First-principles data

According to HSE06, Na2Si25C24H15I (P1) has a calculated band gap of 3.72 eV.

At the r2SCAN level, CaMg7B16 (P6/mmm) shows a calculated band gap of 0.00 eV.